First-principles data

chalcopyrite GaCuTe2 (I-42d, tetragonal), temperature: 300 by Boltzmann equation in r2SCAN+rVV10 => BTE-calculated mean phonon thermal conductivity κph at room temperature using the r²SCAN functional 13.20 W/(m K), worst-direction phonon thermal conductivity kph at room temperature (Boltzmann transport, r2SCAN) 13.16 W/(m K), κL,max/κL,min at room temperature (r2SCAN, BTE) 1.00, average phonon broadening relative to mode frequency at room temperature from the BTE with the r2SCAN functional 1.00 %, off-diagonal fraction κOD/κL at room temperature (BTE, r2SCAN) 1.19 %; vs lab value: thermal conductivity 0.064 W/(cm K), or 6.4 W/(m K) (chalcopyrite)
KLa2NbO6 (C2/m) by HSE06 hybrid DFT => theoretical electronic band gap 5.27 eV